ordinary oxygen site in the vicinity of the interface of amorphous Al2O3 on amorphous InGaZnO4, 3.8 Å into the amorphous InGaZnO4 from interface 1, total charge +1, reaction: O-H → H on another O, sought towards the channel's middle by r2SCAN + transition-state theory with a kT/h prefactor (remark: one path at one site in one model; not checked against measurements) -> log10 kr (s⁻¹, ZPE-corrected, T = 125 °C) -1.2, log10 kr (s⁻¹, ZPE-corrected, T = 400 °C) 4.8
oxygen vacancy (V_O) close to the interface between amorphous HfO2 and amorphous In3GaZn2O8, 2.9 Å into the amorphous In3GaZn2O8 from interface 1, total charge 0, reaction: the O vacancy + H2 → 2 H on its cations by r2SCAN + transition-state theory with a kT/h prefactor (remark: one path at one site in one model; not checked against measurements) -> log10 kr (s⁻¹, ZPE-corrected, T = 125 °C) -0.8, log10 kr (s⁻¹, ZPE-corrected, T = 400 °C) 5.0
oxygen vacancy (V_O) close to the interface between amorphous HfO2 and amorphous In2O3, 6.5 Å into the amorphous In2O3 from interface 1, total charge 0, reaction: the O vacancy + H2 → 2 H on its cations by HISS + transition-state theory with a kT/h prefactor (remark: one path at one site in one model; an end point may not be fully relaxed; more than one step, with one saddle converged; the path dips below its end; not checked against measurements) -> log10 kr (s⁻¹, ZPE-corrected, T = 125 °C) 2.1, log10 kr (s⁻¹, ZPE-corrected, T = 400 °C) 6.8
a C dangling bond (backed by three Si) near the interface of SiO2 on the polar faces of 4H-SiC, 0.8 Å into the 4H-SiC from interface 2, the C face, (000-1), of 4H-SiC against SiO2, total charge +1, reaction: C-H → bare C + H in a nearby bond by r2SCAN + transition-state theory with a kT/h prefactor (remark: one path at one site in one model; the bonds that change differ from those named; the same calculation in HSE06 missed its lab check) -> log10 kr (s⁻¹, ZPE-corrected, T = 125 °C) 2.7, log10 kr (s⁻¹, ZPE-corrected, T = 400 °C) 7.1
near-interface Si dangling-bond defect (two Ge neighbors, one O neighbor) in HfO2/SiO2/strained Si0.75Ge0.25(001) (lattice-matched in plane to Si), 0.4 Å into the Si0.75Ge0.25 from interface 4, the lower (001) face of Si0.75Ge0.25 against SiO2, total charge 0, reaction: among the atoms of Si-Cl + H2O, a step that breaks Si-Cl and forms Si-O, Hf-Cl and Cl-H by HISS + transition-state theory with a kT/h prefactor (remark: one path at one site in one model; a more direct path may be much lower; not checked against measurements) -> log10 kr (s⁻¹, ZPE-corrected, T = 125 °C) -7.6, log10 kr (s⁻¹, ZPE-corrected, T = 400 °C) 1.0
regular Ge-Ge bond near the nitrided GeO2/Ge(001) interface, 1.1 Å into the Ge from interface 2, total charge +1, reaction: Ge-H-Ge → Ge-Ge + H on a nearby anion by HSE06 + transition-state theory with a kT/h prefactor (remark: one path at one site in one model; the products have a lower arrangement; not checked against measurements) -> log10 kr (s⁻¹, ZPE-corrected, T = 125 °C) -16.4, log10 kr (s⁻¹, ZPE-corrected, T = 400 °C) -4.2
an N dangling bond (backed by two Si) near the interface of Si3N4 on the polar faces of GaN, 2.4 Å into the amorphous Si3N4 from interface 2, the N face, (000-1), of GaN against Si3N4, total charge 0, reaction: N-H + H′2 → N-H′ + HH′ by RPBE + transition-state theory with a kT/h prefactor (remark: one path at one site in one model; an end point may not be fully relaxed; more than one step, with one saddle converged; not checked against measurements) -> log10 kr (s⁻¹, ZPE-corrected, T = 125 °C) -0.7, log10 kr (s⁻¹, ZPE-corrected, T = 400 °C) 5.1
ordinary oxygen site in the vicinity of the interface of amorphous Al2O3 on amorphous InGa3Zn2O8, 0.8 Å into the amorphous InGa3Zn2O8 from interface 2, total charge +1, reaction: O-H → H on another O, sought towards the channel's middle by r2SCAN + transition-state theory with a kT/h prefactor (remark: one path at one site in one model; an end point may not be fully relaxed; a higher saddle may be missing; not checked against measurements) -> log10 kr (s⁻¹, ZPE-corrected, T = 125 °C) 6.3, log10 kr (s⁻¹, ZPE-corrected, T = 400 °C) 9.2
Si4O5N2 on (001)-oriented Si, Si dangling bond (backed by three Si, a model of the Pb1 centre) near the interface, 1.0 Å into the Si from interface 2, total charge 0, reaction: Si-H + H2O → Si-OH + H2 by HISS + transition-state theory with a kT/h prefactor (remark: one path at one site in one model; the bonds that change differ from those named; the products have a lower arrangement; not checked against measurements) -> log10 kr (s⁻¹, ZPE-corrected, T = 125 °C) -3.0, log10 kr (s⁻¹, ZPE-corrected, T = 400 °C) 3.7
an O vacancy near the interface of orthorhombic Hf0.5Zr0.5O2(100) on amorphous Al2O3, 0.7 Å into the amorphous Al2O3 from interface 1, total charge +2, reaction: H in the O vacancy + H on a nearby anion → the vacancy + H2 by HSE06 + transition-state theory with a kT/h prefactor (remark: one path at one site in one model; not checked against measurements) -> log10 kr (s⁻¹, ZPE-corrected, T = 125 °C) 10.6, log10 kr (s⁻¹, ZPE-corrected, T = 400 °C) 11.8
oxygen vacancy (V_O) close to the interface between amorphous ZrO2 and amorphous SiO2, 0.3 Å into the amorphous ZrO2 from interface 1, total charge +2, reaction: H in the O vacancy + H on a nearby anion → the vacancy + H2 by HSE06 + transition-state theory with a kT/h prefactor (remark: one path at one site in one model; not checked against measurements) -> log10 kr (s⁻¹, ZPE-corrected, T = 125 °C) -7.2, log10 kr (s⁻¹, ZPE-corrected, T = 400 °C) 1.3
ordinary oxygen site in the vicinity of the interface of amorphous SiO2 on amorphous InGaZnO4, 4.3 Å into the amorphous InGaZnO4 from interface 2, total charge +1, reaction: O-H → H on another O, sought towards the channel's middle by HSE06 + transition-state theory with a kT/h prefactor (remark: one path at one site in one model; the products have a lower arrangement; not checked against measurements) -> log10 kr (s⁻¹, ZPE-corrected, T = 125 °C) 8.2, log10 kr (s⁻¹, ZPE-corrected, T = 400 °C) 10.4
ordinary Hf–O bond in the vicinity of the interface of amorphous HfO2 on amorphous InGaZn4O7, 0.9 Å into the amorphous HfO2 from interface 1, total charge 0, reaction: Hf-O + H2 → Hf-H + H-O by HISS + transition-state theory with a kT/h prefactor (remark: one path at one site in one model; not checked against measurements) -> log10 kr (s⁻¹, ZPE-corrected, T = 125 °C) 1.2, log10 kr (s⁻¹, ZPE-corrected, T = 400 °C) 6.2
ordinary Al–O bond in the vicinity of the interface of amorphous Al2O3 on amorphous InGaZn4O7, 0.9 Å into the amorphous Al2O3 from interface 1, total charge 0, reaction: Al-O + H2 → Al-H + H-O by r2SCAN + transition-state theory with a kT/h prefactor (remark: one path at one site in one model; not checked against measurements) -> log10 kr (s⁻¹, ZPE-corrected, T = 125 °C) 9.0, log10 kr (s⁻¹, ZPE-corrected, T = 400 °C) 10.8
near-interface Si dangling bond (back bonds: 2 Si, 1 O) in HfSiO4 on Si(001), 0.6 Å into the Si from interface 2, the lower (001) face of Si against HfSiO4, total charge 0, reaction: Si• + H2O → Si-OH + H by HSE06 + transition-state theory with a kT/h prefactor (remark: one path at one site in one model; the bonds that change differ from those named; the released atom ends up bonded, not free; the products have a lower arrangement; not checked against measurements) -> log10 kr (s⁻¹, ZPE-corrected, T = 125 °C) 5.0, log10 kr (s⁻¹, ZPE-corrected, T = 400 °C) 8.5
oxygen vacancy (V_O) close to the interface between amorphous HfO2 and amorphous InGaZnO4, 0.1 Å into the amorphous InGaZnO4 from interface 2, total charge 0, reaction: the O vacancy + H2 → 2 H on its cations by RPBE + transition-state theory with a kT/h prefactor (remark: one path at one site in one model; not checked against measurements) -> log10 kr (s⁻¹, ZPE-corrected, T = 125 °C) 10.9, log10 kr (s⁻¹, ZPE-corrected, T = 400 °C) 11.9
SiO2 on strained Si0.75Ge0.25(001), lattice-matched in-plane to Si, Si dangling bond (backed by two Si and one Ge, a centre of the Pb family) near the interface, 0.9 Å into the Si0.75Ge0.25 from interface 1, total charge 0, reaction: Si-H + H2O → Si-OH + H2 by RPBE + transition-state theory with a kT/h prefactor (remark: one path at one site in one model; an end point may not be fully relaxed; not checked against measurements) -> log10 kr (s⁻¹, ZPE-corrected, T = 125 °C) -8.6, log10 kr (s⁻¹, ZPE-corrected, T = 400 °C) 0.4
oxygen vacancy (V_O) close to the interface between amorphous HfO2 and amorphous SiO2, 1.2 Å into the amorphous HfO2 from interface 1, total charge 0, reaction: the O vacancy + H2 → 2 H on its cations by HSE06 + transition-state theory with a kT/h prefactor (remark: one path at one site in one model; the H2 is bound to the site; may include a change elsewhere in the stack; not checked against measurements) -> log10 kr (s⁻¹, ZPE-corrected, T = 125 °C) -11.4, log10 kr (s⁻¹, ZPE-corrected, T = 400 °C) -1.3
an As dangling bond (backed by one As, one Ga and one In) near the interface of Al2O3 on As-terminated In0.5Ga0.5As(001), 1.3 Å into the In0.5Ga0.5As from interface 1, the upper As-terminated (001) face of In0.5Ga0.5As against Al2O3, total charge 0, reaction: As• + H2O → As-OH + H by r2SCAN + transition-state theory with a kT/h prefactor (remark: one path at one site in one model; the released atom ends up bonded, not free; an end point may not be fully relaxed; more than one step, with one saddle converged; not checked against measurements) -> log10 kr (s⁻¹, ZPE-corrected, T = 125 °C) 9.5, log10 kr (s⁻¹, ZPE-corrected, T = 400 °C) 11.1
O vacancy near the interface of amorphous SiO2 on single-layer MoS2, 2.5 Å into the amorphous SiO2 from interface 1, total charge 0, reaction: Si-Si + H2O → Si-OH + H-Si by HSE06+D3(BJ) + transition-state theory with a kT/h prefactor (remark: one path at one site in one model; not checked against measurements) -> log10 kr (s⁻¹, ZPE-corrected, T = 125 °C) -28.3, log10 kr (s⁻¹, ZPE-corrected, T = 400 °C) -11.2
regular Hf-O bond near the interface of HfO2 on Si(001), 1.7 Å into the amorphous HfO2 from interface 1, the upper (001) face of Si against HfO2, total charge 0, reaction: among the atoms of Hf-O + H2, a step that breaks Si-O and H-H and forms Si-H, O-Hf and O-H by RPBE + transition-state theory with a kT/h prefactor (remark: one path at one site in one model; a more direct path may be much lower; an end point may not be fully relaxed; more than one step, with one saddle converged; not checked against measurements) -> log10 kr (s⁻¹, ZPE-corrected, T = 125 °C) 2.3, log10 kr (s⁻¹, ZPE-corrected, T = 400 °C) 6.9
non-defective O site near the a-Al2O3/In2O3(001) (bixbyite) interface, 1.1 Å into the amorphous Al2O3 from interface 2, total charge +1, reaction: O-H → H on another O, sought towards the channel's middle by r2SCAN + transition-state theory with a kT/h prefactor (remark: one path at one site in one model; not checked against measurements) -> log10 kr (s⁻¹, ZPE-corrected, T = 125 °C) 10.0, log10 kr (s⁻¹, ZPE-corrected, T = 400 °C) 11.4
oxygen vacancy (V_O) close to the interface between amorphous HfO2 and amorphous Al2O3, 1.9 Å into the amorphous HfO2 from interface 1, total charge +2, reaction: H in the O vacancy + H on a nearby anion → the vacancy + H2 by HISS + transition-state theory with a kT/h prefactor (remark: one path at one site in one model; not checked against measurements) -> log10 kr (s⁻¹, ZPE-corrected, T = 125 °C) -21.3, log10 kr (s⁻¹, ZPE-corrected, T = 400 °C) -7.1
a regular Si-Si bond near the interface of SiO2 on Si(001), 0.2 Å into the amorphous SiO2 from interface 2, total charge +1, reaction: Si-H-Si → Si-Si + H on a nearby anion by r2SCAN + transition-state theory with a kT/h prefactor (remark: one path at one site in one model; the products have a lower arrangement; not checked against measurements) -> log10 kr (s⁻¹, ZPE-corrected, T = 125 °C) 1.2, log10 kr (s⁻¹, ZPE-corrected, T = 400 °C) 6.2